Compound	Space group	Case	Theory	Remark	Result
tetragonal Co2CrS4	P-42m	-	LDA+SOC	-	computed energy gap 0.00 eV
hexagonal S8TaV2W	P-6m2	-	PBEsol+DMFT	-	maximum dynamically screened moment of a d shell in the paramagnetic state 0.563 μB; largest instantaneous d-shell moment m_inst 1.837 μB
hexagonal Fe3GaSn2	P6/mmm	-	DFT (r2SCAN)	-	unit cell dimension a 5.130 Å; length of lattice vector c 4.509 Å
rhombohedral Ag2AlBa(11-20)	R-3m	11.4 Å film	DFT (r2SCAN)	-	surface energy γ 0.80 J/m^2
BaFe2H6	P6/mmm	(10-11) surface, 12.3 Å film	HISS	doubtful: this k-mesh is coarse for a metal	WF 3.23 eV
MgLa12Al3	P4/mmm	neutral La vacancy (site 4 of 5), 32-atom cell, from the pure elements	DFT-PBEsol	-	defect formation enthalpy ΔHf 1.41 eV
monoclinic Ge2Sn	Cm	substitutional As impurity at the Ge site (site 6 of 8), 1 in 24	SevenNet-l3i5 (machine-learned potential)	-	ΔE_sub 0.22 eV
orthorhombic Au3Mg8Sn2	Cmmm	-	r2SCAN+D3(BJ)	doubtful: it includes the strain energy of another functional's geometry	ΔEf -0.36 eV atom⁻¹